Compound	Space group	System	Theory	Remark	Result	lab value
CsCaCO3F	No. 187	-	HSE06	-	calculated energy gap 6.1 eV	-
ordered In0.25Al0.75As	No. 160	-	DD-r2SCANH	-	calculated minimum direct energy gap 2.054 eV	-
CuAgB2S2Se2	No. 5	(010) in-plane biaxial strain of -0.8%	PET-OMat-S (machine-learned potential)	-	total energy per atom referenced to zero strain 0.752 meV/atom; average in-plane stress (tensile positive) -0.879 GPa	-
Ca2SrO3	No. 164	-	HSE06+BSE	-	refractive index at λ = 589 nm from the Bethe–Salpeter equation 1.983	-
VZn3	No. 194	-	PBEsol	-	formation energy per atom 0.0 eV per atom	-
Ni4N	Pm-3m	-1.2% biaxial strain in the (001) plane	PBEsol	-	average DOS within approximately ±0.2 eV of the Fermi level 1.615 states/eV per atom; spin polarization near EF -41.89 %; maximum site-projected spin moment 0.639 μB; total energy per atom referenced to zero strain 4.098 meV/atom; average in-plane stress (tensile positive) -5.797 GPa	-
LuMoO4Cl	No. 2	biaxially strained by +2% in the (001) plane, cell otherwise fixed	optPBE-vdW	-	calculated energy gap 2.7 eV	-
LT-TiPtGe	-	biaxially strained by +3% in the (110) plane, cell otherwise fixed	WC	-	calculated minimum direct energy gap 1.512 eV	-
K5AuP2	R-3m	-	PBEsol	-	lowest zone-centre optic mode frequency (negative when imaginary) 50.94 cm^-1	-
β-ZrSi	-	(010) in-plane biaxial strain of +1%	HSE06	doubtful	avg. Fermi velocity vF 5.428 10⁵ m/s	-
Cs2H2FBr3	No. 42	-	r2SCAN	-	CBM effective mass 0.42 m₀	-
W3Mn	No. 65	-	PBEsol	-	bulk modulus B 294 GPa	-
calcio-olivine (Ca2SiO4)	-	-	optB88-vdW	-	calculated minimum direct energy gap 4.350 eV	-
PdNiGe2	Pmc21	on the lattice of CoNiGe2	PBEsol	-	intrinsic resistivity at 300 K 11 micro-ohm cm	-
LaPt2Au	No. 123	-	HSE06	-	cell volume per atom 19 A^3/atom	-
CaRu2Zn2B	P4/mmm	-	PBEsol	-	basal-plane ρλ 15.53 10⁻¹⁶ Ω m²; ρ0 × λ (∥ c) 14.56 10⁻¹⁶ Ω m²; Poisson's ratio (Voigt–Reuss–Hill average) 0.305; polycrystalline longitudinal elastic wave velocity vl 5.429 km/s; S-wave velocity of the polycrystalline material 2.876 km/s; elastic-constant Debye temperature TD 383.8 K	-
RhPt5	No. 12	-	SevenNet-0 (machine-learned potential)	-	cell volume per atom 15 A^3/atom	-
NaH3N3C3O3Cl	No. 160	(0001) in-plane biaxial strain of -2.25%	r2SCAN+D4	-	total energy per atom referenced to zero strain 2.863 meV/atom; average in-plane stress (tensile positive) -1.584 GPa	-
ordered Mg0.8Zn0.2O	No. 71	at 2 gigapascals	HSE06	-	calculated minimum direct energy gap 5.563 eV	-
HfScTa2Ga2	Imma	-	optB88-vdW	-	average DOS within approximately ±0.4 eV of the Fermi level 0.772 states/eV per atom	-
CsLuO2	No. 166	-	SG4	-	calculated minimum direct energy gap 2.490 eV	-
Zn5NiV4O16	No. 12	-	HSE06	-	calculated density 4.865 g/cc; average nearest-neighbor distance 1.779 Å; a-axis length 11.54 Å; cell length b 6.039 Å; lattice parameter c 8.281 Å; lattice parameter β (conventional cell) 90.02 deg	-
Sr5N2S2	No. 12	-	r2SCAN+SOC	-	cell volume per atom 25 A^3/atom	-
Lu2CrO6	No. 121	applied [110]–[001] shear of +3%	PBEsol	-	lowest zone-centre optic mode frequency (negative when imaginary) 72.61 cm^-1; orientationally averaged electronic relative permittivity εr,∞ 4.691; direction-averaged n(0) 2.166	-
Cu2InGaO4	No. 187	-	PBEsol	without LO-TO splitting	top zone-centre optical mode 724 cm^-1	-
Fe6Co4NiPt	No. 12	-	r2SCAN	doubtful: it relaxed to a cell whose proportions differ from the given one's by over 8%; without LO-TO splitting	top zone-centre optical mode 309 cm^-1	-
B1 MgTe	-	at 1 gigapascals	GW (G0W0@r2SCAN)	-	calculated energy gap 1.5 eV	MgTe (phase not stated) at ambient pressure: band gap = 3.49 eV
Ti4AuC2S	No. 187	-	r2SCAN+D3(BJ)	-	formation energy per atom -1.1 eV per atom	-
Sr2TlInBr2Cl4	No. 1	-	PBEsol	doubtful: two programs disagree under PBEsol	harmonic mean of the directional hole effective masses 3.501 m₀	-
BSe	No. 166	(0001) in-plane biaxial strain of -0.8%	PET-MAD-S 1.6+D3(BJ) (machine-learned potential)	-	total energy per atom referenced to zero strain 1.751 meV/atom; average in-plane stress (tensile positive) -2.208 GPa	-
Te2O3F2	No. 2	-	r2SCAN+D3(BJ)	without LO-TO splitting	top zone-centre optical mode 736 cm^-1	-
CaAu3Si	No. 107	-	PET-OMat-S (machine-learned potential)	-	cell volume per atom 21 A^3/atom	-